Simulation summary

Q: What does HSE06 give for rhombohedral IrFe6Si (R-3m, #166) (in the Fe6IrGa lattice)?
A: The calculated band gap is 0.00 eV.

Task: estimate the r²SCAN result for orthorhombic Ir5Hf3 (Pbam, #55).
Answer: energy of formation -0.93 eV/atom

Task: estimate the LDA result for trigonal InTe2 (P-3m1, #164) (-1% isotropic strain within the (10-10) plane).
Answer: density of states within about 0.2 eV of the Fermi level 0.517 states/eV per atom, mean Fermi velocity 8.414 10⁵ m/s, energy relative to the unstrained cell 1.276 meV/atom and mean in-plane stress, positive in tension -0.716 GPa

Task: estimate the PBEsol+DMFT result for orthorhombic Ni2MgO3 (Cmmm, #65).
Answer: largest lasting moment of a d shell in the paramagnet 1.789 μB and largest instantaneous moment of a d shell 1.850 μB

Task: estimate the rev-vdW-DF2 result for InGaSe3 (R3m).
Answer: volume 23.5 Å³/atom

Q: What does HSE06 give for orthorhombic Cu3Ir2Ni (Pmmm, #47)?
A: The elastic Debye temperature is 324.4 K.

Task: estimate the r²SCAN result for monoclinic Pt6Ba2Si (C2/m, #12).
Answer: volume 19.8 Å³/atom

Q: What does HSE06 give for trigonal NiPb2F6 (P-3m1, #164)?
A: The volume is 13.4 Å³/atom.

Task: estimate the rev-vdW-DF2 result for monoclinic C3BrN (P21/m, #11).
Answer: hole mass (harmonic mean over directions) 1.418 m_e

Task: estimate the DD-PBE0 result for perovskite yttrium scandate (uniaxial strain ε = +0.5% along [100]).
Answer: calculated band gap 6.60 eV
As measured, YScO3 (phase not stated) has a band gap of 5.8 eV (film, co-sputtered on Ge).

Task: estimate the PBEsol result for rhombohedral Cu5Ni (R32, #155).
Answer: volume 11.1 Å³/atom

Q: What does PBEsol give for URh2Ge2 (P4/nmm) (remark: not the ground state)?
A: The volume is 17.1 Å³/atom.